DFT results

crystal & space group & case & theory & bulk modulus [GPa] \\
\hline
SrPb2 & P-3m1 & - & PET-OMAD-S (machine-learned potential) & 31 \\
RbKH2S2O6 & P1 & superlattice with 1/1 periodicity & MACE-MPA-0+D3(BJ) (machine-learned potential) & 21 \\